Simulation summary

Task: estimate the RPBE//rev-vdW-DF2 result for the reaction IrCl3* → IrCl2* + Cl* on Ir(111) precovered with 7.8 CH3 per nm² (1.03 nm² cell).
Answer: apparent activation barrier, referenced to the gas-phase reactant 1.06 eV and transition-state energy relative to that on the clean surface, both referenced to the gas phase 3.69 eV

Task: estimate the rev-vdW-DF2 result for *CH3CH(CH3)OH → *CH3CH(CH3)O + *H on Mo(110) predosed with fluorine to 10.7 atoms nm⁻² (in-plane cell area 1.12 nm²) (remark: this method missed its lab check on clean surfaces' barriers; the layer has a lower arrangement that the search missed; the barrier may be too high, as the path starts above the reactants' lowest state; any barrier to entering the layer is left out).
Answer: apparent activation barrier, referenced to the gas-phase reactant -0.66 eV

Q: What does RPBE//rev-vdW-DF2 give for HI(ads) → H(ads) + I(ads) over Ru(0001) at 6.9 nm⁻² CH3 precoverage (in-plane cell area 1.02 nm²) (remark: the saddle has no imaginary mode on a rigid slab; any barrier to entering the layer is left out; the saddle is mainly another motion than the bond's breaking)?
A: The apparent activation barrier, referenced to the gas-phase reactant is 0.81 eV.